According to r²SCAN, a Zn atom (bonded to 3 O; to 4 O without the defect; 2.27 Å from the defect) at an O vacancy (charge +2; the missing O was bonded to 1 Ga and 3 Zn; nearest metals Zn at 2.2 Å, Zn at 2.3 Å, Zn at 2.3 Å, Ga at 2.7 Å and Zn at 3.2 Å) in amorphous In-Ga-Zn oxide (In:Ga:Zn = 1:1:2) (remark: not checked against measurements; a learned potential made the glass; without the cell's charged background, about 0.2 eV higher per unit of positive charge; with the core hole its sign may differ) has a Zn 1s binding energy shift in the initial-state approximation, relative to the Zn mean in the pristine film of 1.06 eV and a Zn 1s BE shift (initial state only, same atom, defective minus pristine) of 0.96 eV. According to r²SCAN, a Zn atom (bonded to 4 O; 2.87 Å from the defect) at interstitial H (charge -1; as H on metal; nearest metals Zn at 1.5 Å, Zn at 1.8 Å, Zn at 1.9 Å, Zn at 2.9 Å and Zn at 3.4 Å) in amorphous phase of In-Ga-Zn-O with 2:1:3 cation stoichiometry (remark: not checked against measurements; a learned potential made the glass; usually not the lowest form at this charge; includes a lasting rearrangement of the glass; without the cell's charged background, about 0.2 eV higher per unit of positive charge; with the core hole its sign may differ) has a Zn 1s binding energy shift in the initial-state approximation, relative to the Zn mean in the pristine film of -0.31 eV and a Zn 1s BE shift (initial state only, same atom, defective minus pristine) of -0.24 eV. At the r²SCAN level, a Zn atom (neighbours O at 1.90, 1.97, 2.10 and 2.16 Å; nearest metal Zn at 2.74 Å; 2.33 Å from the defect) at an O vacancy (charge +2; the missing O was bonded to 2 In and 1 Zn; nearest metals Zn at 2.3 Å, In at 2.5 Å, In at 2.9 Å, Zn at 3.2 Å and In at 3.2 Å) in amorphous In-Zn-O with In:Zn = 5:1 (remark: not checked against measurements; a learned potential made the glass; without the cell's charged background, about 0.2 eV higher per unit of positive charge; with the core hole its sign may differ) shows a Zn 1s binding energy shift in the initial-state approximation, relative to the Zn mean in the pristine film of 0.91 eV and a Zn 1s BE shift (initial state only, same atom, defective minus pristine) of 1.07 eV. According to r²SCAN, a Zn atom (bonded to 3 O and 1 H; to 4 O without the defect; 1.74 Å from the defect) at an O vacancy holding one H (charge -1; as H on metal; the missing O was bonded to 1 In and 3 Zn; nearest metals Zn at 1.7 Å, Zn at 1.9 Å, Zn at 2.0 Å, In at 2.4 Å and Zn at 3.6 Å) in amorphous In-Ga-Zn oxide (In:Ga:Zn = 1:1:4) (remark: not checked against measurements; a learned potential made the glass; it may ionize in a larger cell; metals trap two of the electrons, and in HSE06 such forms are almost never as stable as charge +1; includes a lasting rearrangement of the glass; without the cell's charged background, about 0.2 eV higher per unit of positive charge; with the core hole its sign may differ) has a Zn 1s binding energy shift in the initial-state approximation, relative to the Zn mean in the pristine film of 0.90 eV and a Zn 1s BE shift (initial state only, same atom, defective minus pristine) of 0.71 eV. According to r²SCAN, a Zn atom (bonded to 4 O; 3.07 Å from the defect) at an O vacancy (charge 0; the missing O was bonded to 2 Ga and 1 Zn; nearest metals Ga at 1.4 Å, Zn at 1.8 Å, Ga at 2.0 Å, Zn at 3.1 Å and Zn at 3.2 Å) in amorphous Ga-Zn-O with Ga:Zn = 1:1 (remark: not checked against measurements; a learned potential made the glass; with the core hole its sign may differ) has a Zn 1s binding energy shift in the initial-state approximation, relative to the Zn mean in the pristine film of 0.16 eV and a Zn 1s BE shift (initial state only, same atom, defective minus pristine) of 0.36 eV. At the r²SCAN level, a Zn atom (with a share of the trapped electrons; neighbours O at 1.90, 1.99 and 2.07 Å; nearest metal Ga at 2.38 Å; 4.61 Å from the defect) at an O vacancy holding one H (charge -1; as H on metal; the missing O was bonded to 2 Ga and 1 Zn; nearest metals Ga at 1.7 Å, Zn at 1.9 Å, Ga at 2.5 Å, Zn at 3.2 Å and Ga at 3.3 Å) in amorphous phase of In-Ga-Zn-O with 1:3:6 cation stoichiometry (remark: not checked against measurements; a learned potential made the glass; it may ionize in a larger cell; metals trap two of the electrons, and in HSE06 such forms are almost never as stable as charge +1; without the cell's charged background, about 0.2 eV higher per unit of positive charge; with the core hole its sign may differ) shows a Zn 1s binding energy shift in the initial-state approximation, relative to the Zn mean in the pristine film of 0.14 eV and a Zn 1s BE shift (initial state only, same atom, defective minus pristine) of 0.42 eV. According to r²SCAN, a Zn atom (bonded to 4 O; 3.10 Å from the defect) at two interstitial H from a split H2 (charge 0; as one H on metal and a hydroxyl; the metals nearest to either H are Zn at 1.7 Å, In at 2.1 Å, In at 2.6 Å, In at 2.8 Å and In at 2.9 Å) in amorphous In-Zn-O with In:Zn = 2:1 (remark: not checked against measurements; a learned potential made the glass; with the core hole its sign may differ) has a Zn 1s binding energy shift in the initial-state approximation, relative to the Zn mean in the pristine film of -0.15 eV and a Zn 1s BE shift (initial state only, same atom, defective minus pristine) of -0.04 eV. At the r²SCAN level, a Zn atom (neighbours O at 1.94, 2.00 and 2.01 Å; H at 1.73 Å; nearest metal Zn at 2.99 Å; 1.73 Å from the defect) at an O vacancy holding two H (charge 0; as two H on metals; the missing O was bonded to 4 Zn; nearest metals Zn at 1.9 Å, Zn at 1.9 Å, Zn at 1.9 Å, Zn at 2.2 Å and Ga at 3.5 Å) in amorphous phase of In-Ga-Zn-O with 5:1:6 cation stoichiometry (remark: not checked against measurements; a learned potential made the glass; with the core hole its sign may differ) shows a Zn 1s binding energy shift in the initial-state approximation, relative to the Zn mean in the pristine film of 0.59 eV and a Zn 1s BE shift (initial state only, same atom, defective minus pristine) of 0.76 eV. At the r²SCAN level, a Zn atom (bonded to 4 O; 3.98 Å from the defect) at an O vacancy holding two H (charge +2; as one H on metal and a hydroxyl; the missing O was bonded to 2 In and 1 Zn; nearest metals Zn at 1.9 Å, In at 2.0 Å, In at 2.0 Å, In at 3.2 Å and Zn at 3.9 Å) in amorphous In-Zn-O with In:Zn = 1:2 (remark: not checked against measurements; a learned potential made the glass; without the cell's charged background, about 0.2 eV higher per unit of positive charge; with the core hole its sign may differ) shows a Zn 1s binding energy shift in the initial-state approximation, relative to the Zn mean in the pristine film of 0.12 eV and a Zn 1s BE shift (initial state only, same atom, defective minus pristine) of 0.04 eV. At the r²SCAN level, a Zn atom (bonded to 4 O; 2.34 Å from the defect) at interstitial H (charge -1; as a hydroxyl; nearest metals Zn at 2.3 Å, Zn at 2.4 Å, In at 2.5 Å, Zn at 2.7 Å and Ga at 2.8 Å) in amorphous phase of In-Ga-Zn-O with 5:1:3 cation stoichiometry (remark: not checked against measurements; a learned potential made the glass; the structure isn't a minimum in HSE06; it may ionize in a larger cell; metals trap two of the electrons, and in HSE06 such forms are almost never as stable as charge +1; includes a lasting rearrangement of the glass; without the cell's charged background, about 0.2 eV higher per unit of positive charge; with the core hole its sign may differ) shows a Zn 1s binding energy shift in the initial-state approximation, relative to the Zn mean in the pristine film of 0.11 eV and a Zn 1s BE shift (initial state only, same atom, defective minus pristine) of -0.08 eV. According to r²SCAN, a Zn atom (bonded to 3 O; to 4 O without the defect; 2.39 Å from the defect) at an O vacancy (charge +2; the missing O was bonded to 1 In and 2 Zn; nearest metals Zn at 2.0 Å, In at 2.1 Å, Zn at 2.4 Å, Zn at 3.4 Å and Zn at 3.4 Å) in amorphous In-Zn-O with In:Zn = 1:1 (remark: not checked against measurements; a learned potential made the glass; includes a lasting rearrangement of the glass; without the cell's charged background, about 0.2 eV higher per unit of positive charge; with the core hole its sign may differ) has a Zn 1s binding energy shift in the initial-state approximation, relative to the Zn mean in the pristine film of 0.75 eV and a Zn 1s BE shift (initial state only, same atom, defective minus pristine) of 0.81 eV. According to r²SCAN, a Zn atom (bonded to 3 O; to 4 O without the defect; 3.40 Å from the defect) at an O vacancy (charge +2; the missing O was bonded to 2 In, 1 Ga and 1 Zn; nearest metals In at 1.9 Å, Ga at 2.0 Å, In at 2.6 Å, In at 2.9 Å and Zn at 3.2 Å) in amorphous In-Ga-Zn oxide (In:Ga:Zn = 3:1:2) (remark: not checked against measurements; a learned potential made the glass; includes a lasting rearrangement of the glass; without the cell's charged background, about 0.2 eV higher per unit of positive charge; with the core hole its sign may differ) has a Zn 1s binding energy shift in the initial-state approximation, relative to the Zn mean in the pristine film of 0.57 eV and a Zn 1s BE shift (initial state only, same atom, defective minus pristine) of 0.26 eV. At the r²SCAN level, a Zn atom (bonded to 3 O; to 4 O without the defect; 3.06 Å from the defect) at an O vacancy holding two H (charge 0; as two H on metals; the missing O was bonded to 2 Ga and 1 Zn; nearest metals Ga at 1.8 Å, Zn at 2.0 Å, Ga at 2.8 Å, Zn at 3.2 Å and Zn at 3.3 Å) in amorphous Ga-Zn-O with Ga:Zn = 1:5 (remark: not checked against measurements; a learned potential made the glass; includes a lasting rearrangement of the glass; with the core hole its sign may differ) shows a Zn 1s binding energy shift in the initial-state approximation, relative to the Zn mean in the pristine film of 1.18 eV and a Zn 1s BE shift (initial state only, same atom, defective minus pristine) of 0.74 eV. According to r²SCAN, a Zn atom (bonded to 4 O; 2.44 Å from the defect) (the higher in shift of 2 such) at an O vacancy holding two H (charge +2; as one H on metal and a hydroxyl; the missing O was bonded to 3 In and 1 Zn; nearest metals Zn at 1.7 Å, In at 2.0 Å, In at 2.6 Å, In at 3.0 Å and In at 3.6 Å) in amorphous In-Zn-O with In:Zn = 1:3 (remark: not checked against measurements; a learned potential made the glass; without the cell's charged background, about 0.2 eV higher per unit of positive charge; with the core hole its sign may differ) has a Zn 1s binding energy shift in the initial-state approximation, relative to the Zn mean in the pristine film of 0.46 eV and a Zn 1s BE shift (initial state only, same atom, defective minus pristine) of 0.11 eV. At the r²SCAN level, a Zn atom (bonded to 4 O; 3.81 Å from the defect) at interstitial H (charge -1; as H on metal; nearest metals Zn at 1.6 Å, Zn at 1.7 Å, Zn at 2.0 Å, Zn at 2.7 Å and Zn at 3.4 Å) in amorphous Ga-Zn-O with Ga:Zn = 1:2 (remark: not checked against measurements; a learned potential made the glass; usually not the lowest form at this charge; without the cell's charged background, about 0.2 eV higher per unit of positive charge; with the core hole its sign may differ) shows a Zn 1s binding energy shift in the initial-state approximation, relative to the Zn mean in the pristine film of 0.12 eV and a Zn 1s BE shift (initial state only, same atom, defective minus pristine) of -0.18 eV. At the r²SCAN level, a Zn atom (bonded to 4 O; 3.51 Å from the defect) at an O vacancy holding one H (charge -1; as H on metal; the missing O was bonded to 2 In, 1 Ga and 1 Zn; nearest metals Zn at 2.0 Å, In at 2.2 Å, In at 2.3 Å, Ga at 2.5 Å and Ga at 3.3 Å) in amorphous phase of In-Ga-Zn-O with 4:1:1 cation stoichiometry (remark: not checked against measurements; a learned potential made the glass; it may ionize in a larger cell; metals trap two of the electrons, and in HSE06 such forms are almost never as stable as charge +1; without the cell's charged background, about 0.2 eV higher per unit of positive charge; with the core hole its sign may differ) shows a Zn 1s binding energy shift in the initial-state approximation, relative to the Zn mean in the pristine film of -0.32 eV and a Zn 1s BE shift (initial state only, same atom, defective minus pristine) of -0.01 eV. At the r²SCAN level, a Zn atom (bonded to 4 O; 3.81 Å from the defect) (the lower in shift of 2 such) at an O vacancy (charge 0; the missing O was bonded to 2 Ga and 1 Zn; nearest metals Ga at 1.5 Å, Ga at 1.6 Å, Zn at 1.9 Å, Ga at 3.5 Å and Zn at 3.5 Å) in amorphous phase of In-Ga-Zn-O with 1:3:2 cation stoichiometry (remark: not checked against measurements; a learned potential made the glass; with the core hole its sign may differ) shows a Zn 1s binding energy shift in the initial-state approximation, relative to the Zn mean in the pristine film of 0.16 eV and a Zn 1s BE shift (initial state only, same atom, defective minus pristine) of -0.03 eV. At the r²SCAN level, a Zn atom (bonded to 4 O; 3.72 Å from the defect) at interstitial H (charge -1; as a hydroxyl; nearest metals Zn at 2.4 Å, Zn at 2.4 Å, Zn at 2.7 Å, Zn at 2.7 Å and Zn at 3.0 Å) in amorphous In-Zn-O with In:Zn = 1:5 (remark: not checked against measurements; a learned potential made the glass; it may ionize in a larger cell; metals trap two of the electrons, and in HSE06 such forms are almost never as stable as charge +1; includes a lasting rearrangement of the glass; without the cell's charged background, about 0.2 eV higher per unit of positive charge; with the core hole its sign may differ) shows a Zn 1s binding energy shift in the initial-state approximation, relative to the Zn mean in the pristine film of 0.54 eV and a Zn 1s BE shift (initial state only, same atom, defective minus pristine) of 0.07 eV. At the r²SCAN level, a Zn atom (neighbours O at 1.88, 1.89 and 1.92 Å; nearest metal Ga at 3.04 Å; 2.85 Å from the defect) at an O vacancy (charge +2; the missing O was bonded to 1 In and 3 Zn; nearest metals Zn at 2.0 Å, Zn at 2.5 Å, In at 2.5 Å, Zn at 2.9 Å and Zn at 3.2 Å) in amorphous InGaZnO4 of low density (4.75 g/cm³) (remark: not checked against measurements; a learned potential made the glass; without the cell's charged background, about 0.2 eV higher per unit of positive charge; with the core hole its sign may differ) shows a Zn 1s binding energy shift in the initial-state approximation, relative to the Zn mean in the pristine film of 0.80 eV and a Zn 1s BE shift (initial state only, same atom, defective minus pristine) of 0.72 eV. At the r²SCAN level, a Zn atom (bonded to 4 O; 3.87 Å from the defect) at an O vacancy (charge 0; the missing O was bonded to 2 Ga and 1 Zn; nearest metals Ga at 1.5 Å, Ga at 1.6 Å, Zn at 1.6 Å, Zn at 3.7 Å and Ga at 3.8 Å) in amorphous Ga-Zn oxide (Ga:Zn = 2:1) (remark: not checked against measurements; a learned potential made the glass; with the core hole its sign may differ) shows a Zn 1s binding energy shift in the initial-state approximation, relative to the Zn mean in the pristine film of 0.07 eV and a Zn 1s BE shift (initial state only, same atom, defective minus pristine) of 0.04 eV. At the r²SCAN level, a Zn atom (bonded to 4 O; 3.05 Å from the defect) at interstitial H (charge +1; as a hydroxyl; nearest metals Ga at 2.4 Å, Zn at 2.6 Å, Ga at 2.6 Å, Zn at 3.1 Å and Ga at 3.1 Å) in amorphous Ga-Zn oxide (Ga:Zn = 5:1) (remark: not checked against measurements; a learned potential made the glass; includes a lasting rearrangement of the glass; without the cell's charged background, about 0.2 eV higher per unit of positive charge; with the core hole its sign may differ) shows a Zn 1s binding energy shift in the initial-state approximation, relative to the Zn mean in the pristine film of 0.04 eV and a Zn 1s BE shift (initial state only, same atom, defective minus pristine) of 0.14 eV. At the r²SCAN level, a Zn atom (bonded to 4 O; 3.52 Å from the defect) at an O vacancy (charge 0; the missing O was bonded to 2 In and 2 Ga; nearest metals Ga at 1.6 Å, In at 2.0 Å, In at 2.2 Å, Ga at 2.2 Å and Zn at 3.5 Å) in amorphous In-Ga-Zn oxide (In:Ga:Zn = 2:3:1) (remark: not checked against measurements; a learned potential made the glass; with the core hole its sign may differ) shows a Zn 1s binding energy shift in the initial-state approximation, relative to the Zn mean in the pristine film of -0.11 eV and a Zn 1s BE shift (initial state only, same atom, defective minus pristine) of 0.03 eV. According to r²SCAN, a Zn atom (neighbours O at 1.98, 2.00 and 2.02 Å; H at 1.65 Å; nearest metal Ga at 2.94 Å; 1.65 Å from the defect) at an O vacancy holding one H (charge +1; as H on metal; the missing O was bonded to 1 Ga and 3 Zn; nearest metals Zn at 2.0 Å, Zn at 2.2 Å, Ga at 2.3 Å, Zn at 2.7 Å and Zn at 3.3 Å) in amorphous phase of In-Ga-Zn-O with 2:1:2 cation stoichiometry (remark: not checked against measurements; a learned potential made the glass; without the cell's charged background, about 0.2 eV higher per unit of positive charge; with the core hole its sign may differ) has a Zn 1s binding energy shift in the initial-state approximation, relative to the Zn mean in the pristine film of 0.36 eV and a Zn 1s BE shift (initial state only, same atom, defective minus pristine) of 0.59 eV.